Calculated properties

Calculations on NiPd$_{11}$Tl$_4$H$_3$ (space group Pmmm) with DFT (r2SCAN) yield a ρ of 12.69 g cm⁻³, a cohesive energy of 3.65 eV per atom and a DOS at E$_F$ of 0.193 per eV per atom.